First-principles data

orthorhombic Al3In3SiS8 (space group P222) / PBEsol / total magnetic moment per atom 0.00 μ_B/atom
BeS (space group R3m) / HSE06+D3 / enthalpy of formation -1.21 eV/atom; vs experimental value: BeS (sphalerite, F-43m): formation enthalpy -56.1 kcal/mol (powder)
Mg2Cu3Ge (space group P63/mmc) / r²SCAN / calculated energy band gap 0.00 eV
H-type lanthanum pyrosilicate, (001) slab, against: SiC / r²SCAN / semi-local DFT ionization potential (IP) 6.73 eV / electron affinity Eea calculated with a semilocal XC functional 1.49 eV